First-principles data

compound & system & theory & calculated smallest direct gap [eV] \\
\hline
gallium antimonide & film with its surfaces parallel to the (11-20) planes, thickness t ≈ 8 Å & HSE06 hybrid DFT & 1.833 \\